Simulation summary

| Crystal | Space group | System | Method | Remark | Result |
|---|---|---|---|---|---|
| gold tin antimonide AuSnSb | F4̄3m, no. 216 | neutral Cuᵢ center, 24-atom supercell, referenced to the pure elements | PET-MAD-S 1.6 (machine-learned potential) | - | formation energy E_f 1.25 eV |
| Zn4SSeTe2 | R3m | neutral Te vacancy (site 2 of 2), 32-atom cell | DD-PBE0 | - | calculated largest E_g near the Fermi energy 1.277 eV; calculated energy of the lowest unoccupied state relative to the highest occupied state 1.277 eV |
| potassium sodium zinc oxide KNaZnO₂ | C2/c, no. 15 | (001) slab, film thickness 8.9 Å | r²SCAN | - | surface energy per unit area 0.55 J/m² |
| tantalum niobium molybdenum selenide Ta₂Nb₂MoSe₁₀ | R3m, no. 160 | neutral V_Ta center (site 2 of 2), 45-atom supercell, referenced to the pure elements | PET-OMat-S (machine-learned potential) | doubtful: it includes the strain energy of another functional's geometry | formation energy E_f 4.19 eV |
| intermetallic La₃Pt₈Ni | R3̄m, no. 166 | Zr_La center (20-fold site), 1 in every 12 substituted | r²SCAN | - | DOS near E_F (about ±0.4 eV) 0.635 states/eV per atom |
| ordered W₀.₆₂₅Mo₀.₃₇₅ | Pmm2, no. 25 | neutral W_Mo center (next to 4 Mo and 4 W), W-rich environment, 32 atoms per supercell | optB88-vdW | doubtful: it includes the strain energy of another functional's geometry | formation energy E_f -0.01 eV |
| gamma-InSe | - | Au_In center (site 2 of 2), 1 in every 14 substituted | rVV10 | - | substitutional energy 1.66 eV |
| magnesium oxide MgO₂ | Pa3̄, no. 205 | Bi_Mg center, 1 in every 16 substituted | OFR2 | - | substitutional energy 4.92 eV |
| intermetallic Ti₃TaIn₂(112̄0) slab | P3̄m1, no. 164 | film thickness 9.3 Å | r2SCAN+SOC | - | electron work function 4.55 eV |
| barium iridium phosphide BaIrP | P2₁3, no. 198 | Se_P center, 1 in every 8 substituted | r²SCAN | - | substitutional energy 0.28 eV |
| lithium cobalt germanide LiCo₆Ge₆ | P6/mmm, no. 191 | (101̄1) slab, film thickness 3.7 Å | r²SCAN | - | electron work function 4.71 eV |
| intermetallic SrPtGa₃ | C2/c, no. 15 | Si_Ga center (5-fold site), 1 in every 18 substituted | PET-MAD-S 1.6 (machine-learned potential) | - | substitutional energy -0.01 eV |
| intermetallic BaMgAu₂Ga | I4̄m2, no. 119 | - | PET-MAD-S 1.6 (machine-learned potential) | doubtful: it relaxed to a cell whose proportions differ from the given one's by over 8% | shear modulus (VRH average) 17.87 GPa; Hill Young's modulus E_H 48.71 GPa; elastic constant C11 88.79 GPa; elastic constant C12 40.27 GPa; elastic constant C13 52.11 GPa; elastic constant C33 67.98 GPa |
| In₃P₂Sb | Cm, no. 8 | - | r²SCAN | - | avg. distance from In to its 4 NNs 2.654 Å |
| Fe₃Sr₃Si₂SbO₁₄ | P321, no. 150 | Ni_Fe center, 1 in every 6 substituted | PBEsol | not the ground state; doubtful: two programs disagree under PBEsol | substitutional energy 1.96 eV |
| V4O2H7F | P1 | - | HISS | - | highest spin moment of any atom 1.540 μB |